Simulation summary

crystal	symmetry	theory	result
ScSn3Si4	Pm-3m	MACE-MPA-0 (machine-learned potential)	shear modulus (Hill average) 17.25 GPa; Young's modulus (Hill average) 47.62 GPa; elastic constant C11 138.5 GPa; elastic constant C12 30.26 GPa; elastic constant C44 5.97 GPa
Pd2CoPtGe4	Pm, #6	PBEsol	mean distance from the Co site to its 6 nearest neighbours 2.428 Å